Simulation summary

We ran r2SCAN on Au substituting for Ir in HfIrCu4 in F-43m (1 in 4) and found that its lattice constant a is 6.816 Å, its mean distance from the doped site to its 16 nearest neighbours is 2.879 Å and its change in volume per atom is 1.064 %.